Simulation summary

[HSE06 on r2SCAN+rVV10 geometries] wurtzite Al0.67Sc0.33N with La on 8.33% of the cation sites, (0001) film at -1% biaxial strain, one quasi-random Al28Sc16La4N48 cell, lowest unconstrained path found for polarization reversal in 48 formula units (remark: not checked against measurements): switching barrier = 56.7 meV per formula unit
[HSE06 on r2SCAN+rVV10 geometries] polar Pca2₁ HfO2 containing La on 12.5% of cation sites together with compensating O-site vacancies on 3.12% of O sites, stress-free, one quasi-random Hf28La4O62 cell, lowest unconstrained path found for polarization reversal in 32 formula units (remark: not checked against measurements): switching barrier = 88.0 meV per formula unit
[r2SCAN] Pca2₁ HfO2 with 6.25% Sn on the cation sites, stress-free, one quasi-random Hf30Sn2O64 cell, lowest unconstrained path found for polarization reversal in 32 formula units (remark: not checked against measurements): switching barrier = 65.7 meV per formula unit
[r2SCAN+rVV10] wurtzite Al0.67Sc0.33N with Y on 8.33% of the cation sites, (0001) film at +3% biaxial strain, one quasi-random Al28Sc16Y4N48 cell, uniform polarization reversal through the layered hexagonal structure (remark: not checked against measurements): switching barrier = 76.4 meV per formula unit, energy of the reversed state relative to the start, with the dopants left in place = 2.9 meV per formula unit
[r2SCAN] wurtzite ZnO with Mg on 25% of the cation sites, with the dopants filling adjacent basal planes in turn, stress-free, Zn36Mg12O48 cell, uniform polarization reversal through the layered hexagonal structure (remark: not checked against measurements): switching barrier = 73.3 meV per formula unit, energy of the reversed state relative to the start, with the dopants left in place = 0.0 meV per formula unit
[r2SCAN] polar orthorhombic (Pca21) HfO2 with Ba on 6.25% of the cation sites and compensating vacancies on 3.12% of the O sites, stress-free, one quasi-random Hf30Ba2O62 cell, uniform polarization reversal with oxygen crossing the cation planes, through Pbcm (remark: not checked against measurements): switching barrier = 147.6 meV per formula unit, energy of the reversed state relative to the start, with the dopants left in place = 0.0 meV per formula unit, spontaneous polarization (half the charge switched along c) = 62.9 μC/cm²
[r2SCAN+rVV10] wurtzite-structure Al0.67Sc0.33N with 6.25% cation-site occupancy by hafnium and 2.08% charge-compensating metal-site vacancies, stress-free, one quasi-random Al28Sc16Hf3N48 cell, uniform polarization reversal through the layered hexagonal structure (remark: not checked against measurements): switching barrier = 56.3 meV per formula unit, energy of the reversed state relative to the start, with the dopants left in place = 7.0 meV per formula unit, spontaneous polarization (half the charge switched along c) = 93.2 μC/cm²
[HSE06 on r2SCAN+rVV10 geometries] Sc-substituted wurtzite AlN (8.33% cation-site substitution), (0001) film at -3% biaxial strain, one quasi-random Al44Sc4N48 cell, uniform polarization reversal through the layered hexagonal structure (remark: not checked against measurements): switching barrier = 637.7 meV per formula unit
[PBEsol] polar Pca2₁ ZrO2 containing Sr on 3.12% of cation sites together with compensating O-site vacancies on 1.56% of O sites, (001) film at +2% biaxial strain, one quasi-random Zr31SrO63 cell, uniform polarization reversal with oxygen crossing the cation planes, through Pbcm (remark: not checked against measurements): switching barrier = 138.2 meV per formula unit, energy of the reversed state relative to the start, with the dopants left in place = -0.1 meV per formula unit, spontaneous polarization (half the charge switched along c) = 67.7 μC/cm²
[LDA] polar orthorhombic (Pca21) ZrO2 with Ce on 12.5% of the cation sites, with the dopants filling adjacent cation planes in turn, normal to the polar phase's b axis, stress-free, Zr28Ce4O64 cell, uniform polarization reversal through the tetragonal structure (remark: not checked against measurements): switching barrier = 14.8 meV per formula unit, energy of the reversed state relative to the start, with the dopants left in place = -0.2 meV per formula unit, spontaneous polarization (half the charge switched along c) = 47.1 μC/cm²
[HSE06 on r2SCAN+rVV10 geometries] Ca-Si co-doped wurtzite GaN with 8.33% Ca and 8.33% Si on the cation sites, stress-free, one quasi-random Ga40Ca4Si4N48 cell, uniform polarization reversal through the layered hexagonal structure (remark: not checked against measurements): switching barrier = 435.8 meV per formula unit
[r2SCAN+rVV10] Pca2₁ HfO2 with 6.25% Ti on the cation sites, (111) film at -3% biaxial strain, one quasi-random Hf30Ti2O64 cell, uniform polarization reversal with oxygen crossing the cation planes, through Pbcm (remark: not checked against measurements): switching barrier = 119.2 meV per formula unit, energy of the reversed state relative to the start, with the dopants left in place = -5.0 meV per formula unit, spontaneous polarization (half the charge switched along c) = 65.6 μC/cm², spontaneous polarization (normal to the film) = 39.6 μC/cm²
[LDA] wurtzite Al0.75Sc0.25N with B on 8.33% of the cation sites, (0001) film at +2% biaxial strain, one quasi-random Al32Sc12B4N48 cell, uniform polarization reversal through the layered hexagonal structure (remark: not checked against measurements): switching barrier = 102.1 meV per formula unit, energy of the reversed state relative to the start, with the dopants left in place = 3.6 meV per formula unit
[r2SCAN] wurtzite-structure AlN with 18.8% cation-site occupancy by germanium and 6.25% charge-compensating metal-site vacancies, stress-free, one quasi-random Al36Ge9N48 cell, uniform polarization reversal through the layered hexagonal structure (remark: not checked against measurements): switching barrier = 234.8 meV per formula unit, energy of the reversed state relative to the start, with the dopants left in place = 10.3 meV per formula unit, spontaneous polarization (half the charge switched along c) = 135.6 μC/cm²
[r2SCAN+rVV10] polar Pca2₁ Hf0.5Zr0.5O2 containing Y on 6.25% of cation sites together with compensating O-site vacancies on 1.56% of O sites, (001) film at -3% biaxial strain, one quasi-random Hf15Zr15Y2O63 cell, uniform polarization reversal with oxygen crossing the cation planes, through Pbcm (remark: not checked against measurements): switching barrier = 114.0 meV per formula unit, energy of the reversed state relative to the start, with the dopants left in place = 2.3 meV per formula unit, spontaneous polarization (half the charge switched along c) = 65.4 μC/cm²
[r2SCAN+rVV10] ZrO2 (polar orthorhombic, No. 29) doped with In and Nb on 12.5% and 12.5% of the cation sites respectively, stress-free, one quasi-random Zr24In4Nb4O64 cell, uniform polarization reversal with oxygen crossing the cation planes, through Pbcm (remark: not checked against measurements): switching barrier = 118.9 meV per formula unit, energy of the reversed state relative to the start, with the dopants left in place = 2.4 meV per formula unit, spontaneous polarization (half the charge switched along c) = 67.3 μC/cm²
[PBEsol] wurtzite Al0.67Sc0.33N with Be on 4.17% of the cation sites and O on 4.17% of the anion sites, stress-free, one quasi-random Al30Sc16Be2N46O2 cell, uniform polarization reversal through the layered hexagonal structure (remark: not checked against measurements): switching barrier = 59.8 meV per formula unit, energy of the reversed state relative to the start, with the dopants left in place = 2.1 meV per formula unit, spontaneous polarization (half the charge switched along c) = 106.6 μC/cm²
[LDA] orthorhombic Pca2₁ HfO2, (011) film at +2% biaxial strain, uniform polarization reversal through the tetragonal structure (remark: not checked against measurements; the tetragonal structure is distorted): switching barrier = 82.4 meV per formula unit, spontaneous polarization (half the charge switched along c) = 52.1 μC/cm²
[r2SCAN+rVV10] Pca2₁ ZrO2 with 6.25% Ti on the cation sites, (111) film at 0% biaxial strain, one quasi-random Zr30Ti2O64 cell, uniform polarization reversal with oxygen crossing the cation planes, through Pbcm (remark: not checked against measurements): switching barrier = 121.0 meV per formula unit, energy of the reversed state relative to the start, with the dopants left in place = 0.1 meV per formula unit, spontaneous polarization (half the charge switched along c) = 68.3 μC/cm², spontaneous polarization (normal to the film) = 39.9 μC/cm²
[r2SCAN+rVV10] Sr-substituted wurtzite ZnO (25% cation-site substitution), stress-free, one quasi-random Zn36Sr12O48 cell, uniform polarization reversal through the layered hexagonal structure (remark: not checked against measurements): switching barrier = 139.4 meV per formula unit, energy of the reversed state relative to the start, with the dopants left in place = 10.6 meV per formula unit, spontaneous polarization (half the charge switched along c) = 72.0 μC/cm²
[r2SCAN+rVV10] Sb-substituted wurtzite GaN (25% cation-site substitution), stress-free, one quasi-random Ga36Sb12N48 cell, lowest unconstrained path found for polarization reversal in 48 formula units (remark: not checked against measurements; the saddle is unconfirmed): switching barrier = 47.1 meV per formula unit
[r2SCAN] wurtzite GaN with Mg on 25% of the cation sites and Ta on 12.5% of the cation sites, stress-free, one quasi-random Ga30Mg12Ta6N48 cell, lowest unconstrained path found for polarization reversal in 48 formula units (remark: not checked against measurements): switching barrier = 74.5 meV per formula unit
[PBEsol] polar orthorhombic (Pca21) HfO2 with Gd on 6.25% of the cation sites and Nb on 6.25% of the cation sites, stress-free, one quasi-random Hf28Gd2Nb2O64 cell, lowest unconstrained path found for polarization reversal in 32 formula units (remark: not checked against measurements; its saddle is one of uniform reversal): switching barrier = 51.5 meV per formula unit
[r2SCAN] orthorhombic Pca2₁ Hf0.25Zr0.75O2, stress-free, one quasi-random Zr24Hf8O64 cell, uniform polarization reversal with the polar and spacer layers swapping roles (remark: not checked against measurements; another path to the same state is lower): switching barrier = 73.9 meV per formula unit